DFT results

Crystal & Space group & System & Functional & Result \\
\hline
aluminum nitride & #216 & carriers: holes & PBEsol, with HSE06's band energies & hole mobility along the highest-mobility axis (full matrix elements) 26 cm2/V·s; hole mobility weighted by the density-of-states effective mass to the power 3/2 460 cm2/V·s; momentum relaxation time τ$_m$ for holes 22 fs; fraction of hole resistivity due to acoustic-phonon scattering 65 %; m*$_{DOS}$,h (HSE06 bands) 6.81 m0 \\
Cs2TeSeS & Cc & - & r2SCAN+rVV10 & calculated dE_g/d ln V -0.17 eV; pressure derivative of the band gap 10.8 meV per GPa; calculated derivative of the smallest direct bandgap with respect to ln V -0.39 eV \\
tetragonal bismuth oxyiodide & - & - & a fit to the RPA's screening (on r2SCAN's bands) & range-separation parameter μ 1.24 Å⁻¹ \\
TcSb2 & Pnnm & - & r²SCAN & largest local moment 0.79 Bohr magnetons; magnetisation μ$_{0M}$ 0.17 T; magnitude of the spin polarization at the Fermi level 65 %; ferromagnetic stabilization energy relative to the lowest competing magnetic order 43 meV per magnetic atom \\
CaLa2SnO6 & P21/c & - & r²SCAN & optical dielectric constant calculated with r2SCAN 4.16 \\
As$_5$Na$_{11}$Si$_6$Te$_{22}$ & #5 & - & r2SCAN+rVV10 & volume per atom 30 Å3/atom \\
Al$_2$O$_6$SrTi & #63 & - & r²SCAN & calculated E$_g$^dir 3.74 eV \\
SSb$_2$Sc$_3$ & #164 & - & phonons alone in r2SCAN, at 300 K & mean free path of conduction electrons at 300 K with the r2SCAN meta-GGA 6.7 nm \\